First-principles data

α-cristobalite SiO2(101) at a hydroxyl coverage of 4.9 nm⁻² (one OH per silanol Si), reaction O-Ge(OMe)3* + Te(SiMe3)2 → O-Ge(OMe)2(Te(SiMe3))* + SiMe3(OMe) (ligand swap with a co-reactant; following O-H* + Ge(OMe)4 → O-Ge(OMe)3* + MeOH; the grafted Ge is bonded to one O of the surface), calculated in a cell of 1.63 square nanometers; r2SCAN+rVV10; length of the new Ge-Te bond in the product: 2.52 Å